Calculated properties

formula	system	method	remark	change in adsorption energy relative to the clean surface (positive = weaker binding) [eV]
Ru(C2H5)Cp(CO)2 adsorbed on Ru(10-15) precovered with 8.9 NH per nm²	1.69 nm² cell	r2SCAN+rVV10//rev-vdW-DF2	the same calculation in rev-vdW-DF2 missed its lab check on clean surfaces; it binds differently on the clean surface	1.96
Al(CH3)3 adsorbed on Mo(110) precovered with 10.7 F per nm²	1.12 nm² cell	optB88-vdW//rev-vdW-DF2	the same calculation in rev-vdW-DF2 missed its lab check on clean surfaces; the layer rearranges into a higher form than its reference, and a lower one may exist; an adsorbed state may be short-lived; the layer has a lower arrangement that the search missed	0.23
IrF6* on Si-precovered Ir(111), 7.8 Si nm⁻²	1.03 nm² cell	rev-vdW-DF2	this method missed its lab check on clean surfaces; the surface itself rearranges; an adsorbed state may be short-lived; it may split as it lands; it binds differently on the clean surface	-2.16